First-principles data

Q: What does HSE06 hybrid DFT give for Fe on Mg's site in MgO (Fm-3m) (charge 0, spin 2, about C2h symmetry, nucleus: Mg with 6 O at 2.06 to 2.11 Å, 4.21 Å from the atom with the most spin, mean of 4 alike) (remark: the isotropic part lacks core polarization)?
A: The smallest-magnitude principal value of the ²⁵Mg hyperfine tensor is -0.37 MHz, the ²⁵Mg HFC principal component Aii (middle in magnitude) is -0.37 MHz and the largest-magnitude principal value of the ²⁵Mg hyperfine tensor is -0.66 MHz.